Simulation summary

r²SCAN+rVV10 predicts that SiSe2 (silicon(IV) selenide) (I-42d, No. 122) has a formation energy of -0.50 eV per atom. Experimentally, SiSe2 (phase not stated) has a formation enthalpy of -177.6 kJ/mol (single crystal, 298.15 K, fluorine combustion calorimetry).

r²SCAN+rVV10 gives Pu2CrCs2Se6 (C2/m, No. 12) a spin polarisation of current of 100 %.

r²SCAN gives Al2NiHf6 (P-62m, No. 189) a states at the Fermi level per eV per atom of its element (Hf 5d) of 0.91, a states at the Fermi level per eV per atom of its element (Ni 3d) of 0.31 and a states at the Fermi level per eV per atom of its element (Al 3p) of 0.29.

HSE gives Ce(SeO3)2 (P21/c) a calculated least direct gap of 2.63 eV, a calculated band gap with spin-orbit coupling of 2.51 eV and a calculated least direct gap with spin-orbit coupling of 2.51 eV.

r²SCAN gives PtPd2Sr (R-3m, No. 166) a states at Fermi level with spin-orbit coupling of 0.74 per eV per atom.

r²SCAN+rVV10 shifted to the HSE06 gap gives C13H14BrN3O2 (P-1) a refractive index at 589 nm (at 36° from a) of 1.57, a refractive index at 589 nm (at 33° from b) of 1.79 and a refractive index at 589 nm (at 37° from c) of 1.93.

r²SCAN+U gives Li3Ni2PtO6 (C2/m) a resistivity times mean free path along worst axis of 41.1 ×10⁻¹⁶ Ω m² and a spin polarisation of current of 100 %.

r²SCAN predicts that Zn10Cu2Zr (Fmmm, No. 69) has an absorption of a small sphere in water (400 to 700 nm) of 13 μm²/μm³ and an absorption of a small sphere in water (700 to 1350 nm) of 4.5 μm²/μm³.